Simulation summary

Cs2LaSb4O12Cl (R-3) by r2SCAN+rVV10 => magnetic moment per atom 0.00 μB per atom
rhombohedral tantalum gold carbide (Ta6Au5C4) (R-3m), metal: Al, role: anode by DFT (r2SCAN) => average potential for aluminum uptake down to 0.05 V 0.18 V, Al storage capacity down to 0.05 V 607 mAh/g, volumetric change when discharged against aluminum to a 0.05 V cut-off 124 %
cubic silver cadmium oxide (Ag24Cd7O32) (I23) by DFT (r2SCAN) => G 18 GPa, modulus of elasticity 52 GPa
ScFeB2 (Pnma) by DFT (r2SCAN) => enthalpy of formation -0.59 eV atom⁻¹
Ga2HfS4 (P3m1) by a fit to the RPA's screening (on r2SCAN's bands) => inverse screening length 1.26 Å⁻¹
orthorhombic tantalum iron germanide (TaFeGe) (Pnma) by DFT (r2SCAN) => G 87 GPa, modulus of elasticity 225 GPa
orthorhombic NbW3Mo2 intermetallic (Imma), (121) facet by DFT (r2SCAN) => surface energy γ 3.47 J m⁻²
Sc2Ti11Mo8Pt3B24 (Pmmm) by DFT (r2SCAN) => E_surf for the lowest-energy termination of the most easily formed face 1.66 J m⁻², proportion of platinum on the lowest-energy crystal face as viewed from above 82 %
cubic sodium magnesium indium telluride (NaMg3InTe5) (P2_13) by DFT-PBEsol => bulk elastic modulus 24 GPa
MgZnGa2Al2Te2Se6 (C2) by hybrid DFT (HSE06) => theoretical band gap 2.58 eV
hexagonal zirconium lead oxide (Zr5Pb3O) (P6_3/mcm), (10-12) facet by DFT-PBEsol => surface energy γ 1.32 J m⁻²
monoclinic potassium zinc hydride (K2Zn3H8) (P2_1/c) by DD-r2SCANH with spin-orbit coupling => lowest direct band-to-band transition energy minus band gap in DD-r2SCANH 0.00 eV
orthorhombic titanium nitride (Ti5N6) (Cmmm) by DFT (r2SCAN) => mass per unit volume 4.89 g cm⁻³, formation energy with respect to competing phases 52 meV per atom, E_coh 6.50 eV atom⁻¹, Fermi-level density of states 0.23 per eV per atom
cubic radium niobium oxide (RaNbO3) (Pm-3m) by DFT (r2SCAN) => theoretical band gap 0.00 eV
Zn23SiS24 (Cm) by DFT (r2SCAN) => magnetic moment per atom 0.00 μB per atom
hexagonal ErZnAl intermetallic (P6_3mc) by DFT (r2SCAN) => mean atomic volume 19.9 Å³ per atom
Nb6O (Fddd), (111) surface by DFT (r2SCAN) => surface energy γ 2.35 J m⁻²
NaSnN (P63mc) by r2SCAN+rVV10 => mass per unit volume 5.01 g cm⁻³, formation energy with respect to competing phases -18 meV per atom, E_coh 3.36 eV atom⁻¹
cubic vanadium ruthenium germanide (VRu4Ge3) (Im-3m), (110) facet, slab: large by DFT (r2SCAN) => E_ad of C using r²SCAN 2.10 eV, E_ad of O using r²SCAN -1.23 eV, E_ads(C) − E_ads(O) (r2SCAN) 3.33 eV
TiSn3O8 (Cmmm) by the study of doping limits (r2SCAN, against HSE06's band edges) => p-type pinning level E_pin − E_VBM 1.04 eV, n-type doping limit below the conduction band minimum -0.67 eV
orthorhombic tungsten hexafluoride by DFT (r2SCAN) => r2SCAN electronic dielectric constant 2.31
monoclinic praseodymium orthotantalate (PrTaO4) (P2_1/c) by DFT (r2SCAN) => mass per unit volume 7.94 g cm⁻³, formation energy with respect to competing phases 14 meV per atom
tetragonal Y10Pt5Bi intermetallic (I422) by DFT (r2SCAN) => theoretical band gap 0.00 eV
tetragonal cesium orthotitanate (Cs4TiO4) (P4_2/nmc), (110) facet by DFT (r2SCAN) => surface energy γ 0.13 J m⁻²